{"compound": "the gas-phase dissociative ionization e⁻ + SiCl3(NEt2) → SiCl2(NEt2)⁺ + Cl + 2 e⁻", "method": "ωB97M-V//ωB97X-D3(BJ)", "remark": "not checked against measurements", "thermochemical threshold at 0 K [eV]": 11.25}
{"compound": "the gas-phase dissociative ionization e⁻ + ZrMeF3 → ZrMeF2 + F⁺ + 2 e⁻", "method": "ωB97M-V//ωB97X-D3(BJ)", "remark": "not checked against measurements", "thermochemical threshold at 0 K [eV]": 24.29}
{"compound": "EI fragmentation pathway CuCl + e⁻ → Cu⁺ + Cl + 2e⁻ (gas phase)", "method": "ωB97M-V//ωB97X-D3(BJ)", "remark": "not checked against measurements", "thermochemical threshold at 0 K [eV]": 11.49}
{"compound": "gas-phase ion-pair formation e⁻ + Ru(iPrCp)2 → Ru(iPrCp)⁺ + iPrCp⁻ + e⁻", "method": "PBE0-D3(BJ)//ωB97X-D3(BJ)", "remark": "not checked against measurements", "thermochemical threshold at 0 K [eV]": 9.73}
{"compound": "dissociative attachment process e + OsOF₂ → O + OsF₂⁻ in the gas phase", "method": "ωB97M-V//ωB97X-D3(BJ)", "remark": "not checked against measurements", "thermochemical threshold at 0 K [eV]": 3.03}
{"compound": "gas-phase dissociative ionization e⁻ + GaMe2(dmae) → GaMe2 + dmae⁺ (rearranged) + 2 e⁻", "system": "dmae: 2-dimethylaminoethoxo", "method": "ωB97M-V//ωB97X-D3(BJ)", "remark": "not checked against measurements", "thermochemical threshold at 0 K [eV]": 9.56}
{"compound": "gas-phase dissociative ionization e⁻ + HfCl(OMe) → Hf(OMe)⁺ + Cl + 2 e⁻", "method": "CCSD(T)//ωB97X-D3(BJ)", "remark": "not checked against measurements; the spin-orbit correction may lower a closed shell slightly too much; spin-contaminated", "thermochemical threshold at 0 K [eV]": 11.38}
{"compound": "gas-phase ion-pair formation e⁻ + SiMe3(nBu) → SiMe3⁻ + nBu⁺ (rearranged) + e⁻", "method": "r2SCAN-D4//ωB97X-D3(BJ)", "remark": "not checked against measurements", "thermochemical threshold at 0 K [eV]": 9.87}
{"compound": "the gas-phase ion-pair formation e⁻ + MgCl(NCO) → Mg(NCO)⁺ + Cl⁻ + e⁻", "method": "ωB97M-V//ωB97X-D3(BJ)", "remark": "not checked against measurements", "thermochemical threshold at 0 K [eV]": 8.93}
{"compound": "ionizing collision of an electron with a free GeCl₃I molecule producing GeCl₃ + I⁺ + 2e", "method": "r2SCAN-D4//ωB97X-D3(BJ)", "remark": "not checked against measurements", "thermochemical threshold at 0 K [eV]": 12.81}
{"compound": "gas-phase ion-pair formation e⁻ + BMe2(OSiH3) → BMe2⁺ + SiH3O⁻ + e⁻", "method": "PBE0-D3(BJ)//ωB97X-D3(BJ)", "remark": "not checked against measurements", "thermochemical threshold at 0 K [eV]": 9.22}
{"compound": "gas-phase dissociative ionization e⁻ + Mo(NtBu)(NH2)2 → Mo(NH2)2 + NtBu⁺ (rearranged) + 2 e⁻", "method": "B2GP-PLYP-D3(BJ)//ωB97X-D3(BJ)", "remark": "not checked against measurements; a ground state's spin is unsure", "thermochemical threshold at 0 K [eV]": 10.99}
{"compound": "electron-induced heterolysis SiCl₂(SH) → SiCl₂⁺ + SH⁻ in the gas phase", "method": "PBE0-D3(BJ)//ωB97X-D3(BJ)", "remark": "not checked against measurements", "thermochemical threshold at 0 K [eV]": 9.46}
{"compound": "gas-phase dissociative ionization e⁻ + B(OEt)3 → B(OEt)2⁺ + OEt + 2 e⁻", "method": "ωB97M-V//ωB97X-D3(BJ)", "remark": "not checked against measurements; a structure keeps a stray imaginary mode", "thermochemical threshold at 0 K [eV]": 11.36}
{"compound": "gas-phase dissociative electron attachment e⁻ + SbH2Me → SbHMe + H⁻", "method": "B2GP-PLYP-D3(BJ)//ωB97X-D3(BJ)", "remark": "not checked against measurements", "thermochemical threshold at 0 K [eV]": 2.20}
{"compound": "gas-phase dissociative ionization e⁻ + SnH2Et → SnH2 + C2H5⁺ + 2 e⁻", "method": "PBE0-D3(BJ)//ωB97X-D3(BJ)", "remark": "not checked against measurements", "thermochemical threshold at 0 K [eV]": 9.73}